Simulation summary

compound	space group	system	method	50% thermal conductivity accumulation frequency at 100 nm grain size [cm⁻¹]	90% thermal conductivity accumulation frequency at 100 nm grain size [cm⁻¹]
lithium barium arsenide (Li4Ba3As4)	Immm, No. 71	calculated at 600 K	DFT-r2SCAN	44	105
La2NSeF	C2/m	at 600 K	DFT-r2SCAN	56	272
Sn2Pr2O7 pyrochlore	-	calculated at 300 K	DFT-r2SCAN	73	232
silver aluminum telluride (AgAl5Te8)	P-42m, No. 111	calculated at 300 K	r2SCAN+rVV10	44	101